bare W(110) vs. a-SiO$_2$ (4.1 OH/nm²), initial uptake of dichlorobis(cyclopentadienyl)hafnium after the inhibitor acetylacetone (enol) (100 Pa; a layer with a one-molecule gap in each cell wherever it stays), precursor pressure of 10 Pa | transition-state theory on rev-vdW-DF2//r²SCAN+rVV10 (no better than guessing on published processes) (remark: this method missed its lab check on sticking probabilities; first steps on ideal surfaces, not a film's selectivity; one patch of a glass that a learned potential made; the reference surface relaxed to a lower form; the slab has a lower form; this approach missed its lab check on selectivity; uptake on SiO2 may be too low; uptake on W(110) may be too high) | orders of magnitude by which uptake on W(110) is faster than on SiO$_2$ at 150 °C 3.9